Simulation summary

compound; space group; system; method; remark; result
C diffusion along the coincidence interface of Ir(111) with N-terminated wurtzite AlN(000-1); -; matched at 4:3 surface cells, rotated by 30°, AlN strained by 1% and 1%; GGA-PBEsol; "the same calculation in r2SCAN missed its lab check; an idealized interface"; "energy difference between substitutional C and the most stable state of C there 0.90 eV; energy of the C interstitial relative to the lowest-energy C configuration there 0.00 eV"
amorphous oxide of Ga and Zn in the atomic ratio 1:5; -; "O atom (bonded to 4 Zn; 2.72 Å from the defect) at interstitial H (charge -1; as H on metal; nearest metals Zn at 1.6 Å, Zn at 1.8 Å, Zn at 3.0 Å, Zn at 3.0 Å and Zn at 3.2 Å)"; HSE06 on r2SCAN geometries; "such values missed their lab check; a learned potential made the glass; usually not the lowest form at this charge"; NQCC C_Q for ¹⁷O 1.69 MHz
baddeleyite-type hafnium oxide; -; nearest-neighbor W_Hf–H_i pair, charge -1, spin 1, about C1 symmetry, nucleus: Hf with 7 O at 2.03 to 2.27 Å, 3.3 Å from the atom with the most spin; HSE; "hardly checked against measurements for such a metal; the isotropic part lacks core polarization"; "smallest-magnitude principal value of the ¹⁷⁷Hf hyperfine tensor 11.7 MHz; intermediate-magnitude principal value of the ¹⁷⁷Hf hyperfine tensor 12.2 MHz; ¹⁷⁷Hf A-tensor eigenvalue of largest magnitude 13.0 MHz"
Mg/MgO(100) (single adatom, bare surface); -; adsorption only, no surface reaction; GGA-PBEsol; the same calculation in r2SCAN+rVV10 missed its lab check; adatom binding energy Eb, free-atom reference (positive = bound) 0.47 eV
alpha-Al2O3; R-3c; Tc on Al's site, charge +2, spin 1, about C1 symmetry, nucleus: O with 1 Tc at 1.85 Å and 3 Al at 1.90 to 2.12 Å, 1.85 Å from the atom with the most spin; DD-PBE0 on HSE06 geometries; -; "isotropic ¹⁷O hyperfine constant A_iso -0.29 MHz; anisotropic part b of the ¹⁷O hyperfine interaction (A∥ = a_iso + 2b) -7.16 MHz; nuclear quadrupole coupling constant of ¹⁷O -2.66 MHz; Voronoi spin population of the atom 0.053 electrons"
orthorhombic disilicon dinitride oxide; Cmc2_1, #36; nearest-neighbor F_O–O_N pair, spin-1/2 center with charge +1 and roughly C1 symmetry; r2SCAN on HSE06 geometries; this charge is never the stable one; "total spin population on the F atoms 0.12 electrons; total spin population on the N atoms 0.13 electrons; total spin population on the O atoms 0.15 electrons; total spin population on the Si atoms 0.59 electrons"
initially bare Al(110), then modified (added Br: 1.1 per nm²); -; recoil ejection of Br from the surface, kick along the outward normal to the Br atom, which has 1 Br-Al bond to the surface and is outermost, 0.90 nm² cell at 0 K; r2SCAN molecular dynamics; "this method missed its lab check on differences between elements' cohesive energies; from the kinematics of one elastic head-on hit from behind, so not a sputtering threshold"; "He ion energy required to give the threshold recoil in a head-on elastic collision 17.8 eV; Ne ion energy required to give the threshold recoil in a head-on elastic collision 5.03 eV; Ar ion energy required to give the threshold recoil in a head-on elastic collision 3.64 eV; Kr ion energy required to give the threshold recoil in a head-on elastic collision 3.24 eV; Xe ion energy required to give the threshold recoil in a head-on elastic collision 3.44 eV; threshold electron energy for knock-on ejection 107 keV"
amorphous In-Zn oxide (In:Zn = 2:1); -; O atom (bonded to 3 In and 1 Zn at 2.00 to 2.55 Å), defect-free, quenched sample 7; LAK on r2SCAN geometries; "such values missed their lab check; a learned potential made the glass"; NQCC C_Q for ¹⁷O 2.68 MHz
alpha-quartz silica; P3_221, #154; nearest-neighbor S_O–H_i pair, most stable geometry for each charge state; DD-r2SCAN; not checked against measurements; "V_rel (q = +1, EF = VBM) 18.5 Å^3; trace of the relaxation volume tensor for q = +1, EF at the CBM 39.2 Å^3; dE_f/dε_∥ ((001) biaxial strain, tension positive, charge state +1, EF = E_VBM) -73 meV/%; strain derivative of the defect formation energy for uniaxial stress along [100] (tensile strain positive), charge state +1, EF at the VBM, minimum over defect orientations -60 meV/%; max ∂E_form/∂ε for [100] uniaxial stress, tension positive, maximum taken over orientations, charge state q = +1, εF = VBM -11 meV/%"
RuSi; Pm-3m; Rh migration by the vacancy mechanism, on Ru's site, paired with a vacancy of Ru; PBEsol on r2SCAN geometries; not checked against measurements; impurity–vacancy binding energy (positive if attractive) 0.20 eV
wurtzite AlN; P63mc; Tc on Al's site, charge -2, spin 2, about Cs symmetry, nucleus: Tc with 4 N at 2.13 to 2.28 Å, part of the defect and with the most spin; DD-PBE0 on HSE06 geometries; "transition-metal guests' couplings missed their lab check; the orbital term is left out, and may be large"; "isotropic ⁹⁹Tc hyperfine coupling a -136 MHz; technetium-99 anisotropic hyperfine coupling b (A∥ = a + 2b) 26.5 MHz"
complex of one oxygen vacancy and 2 hydrogen atoms near the interface of HfO2 on Ge(001); -; 0.4 Å from the upper (001) face of Ge, interface 1, into amorphous HfO2; HISS; "one site in one model; one charge is only metastable; includes a wider rearrangement of the stack; its rebonding leaves an atom further out short of a bond; the same calculation in HSE06 missed its lab check"; Et − Ev (0/-1), Ge 2.47 eV
Ta2Si; I4/mcm; free-standing 0.65 nm diameter [110] nanowire, 18 atoms per repeat, as Ta12Si6; PBEsol on rescaled r2SCAN geometries; -; "highest atom-resolved magnetic moment 0.17 Bohr magnetons; lowest site magnetic moment (largest moment taken as positive) -0.17 Bohr magnetons; signed sum of atomic magnetic moments in the 18-atom cell 0.00 Bohr magnetons"
amorphous Al2O3 on amorphous InGaZnO4; -; "O atom (bonded to 1 Ga at 1.89 Å and 2 In at 2.06 to 2.12 Å; 4.4 Å from the defect's centre; 4.4 Å into the amorphous InGaZnO4 from the interface) at C on O's site with added H (charge +5; 2.7 Å into the amorphous InGaZnO4 from the interface) in a stack"; PBEsol ΔSCF on HSE06 geometries; "atoms' shifts narrowly missed their lab check; one small model of the interface; includes a wider rearrangement of the stack; atoms move off their sites"; "ΔBE (O 1s, same atom, with defect minus without) 0.75 eV; contribution of initial-state effects to the oxygen 1s XPS shift compared with the same atom without the defect 0.76 eV; final-state term of ΔEB(O 1s) relative to the same atom in the defect-free model -0.01 eV"
LaAlO3 in non-crystalline form; -; reaction Al-O + H2S → Al-SH + H-O of one molecule with one Al-O bond, mean of representative bonds, n = 3; r2SCAN+rVV10; "this method missed its lab check on reaction energies; a learned potential made the glass; the search is unsure in glasses with a metal; many such bonds gave no path; at some sites the attacked bond doesn't fully break; at some sites it includes a lasting rearrangement of the glass"; overall reaction energy from the free gas molecule and guest-free glass to the product (negative if downhill) 1.96 eV
rutile-type TiO2–ZrO2 superlattice with (101) interfaces; -; alternating 3 and 1 cation planes, zero stress, space group P21/c, ideal rutile axes; DFT-LDA; "not checked against measurements; the rutile cell can't hold a distortion that may lower it"; "unit-cell edge length a 4.603 Å; lattice constant b 4.627 Å; c-axis length 3.001 Å; cell volume per formula unit 31.96 Å^3; maximum lattice angle deviation from 90° 0.2 °"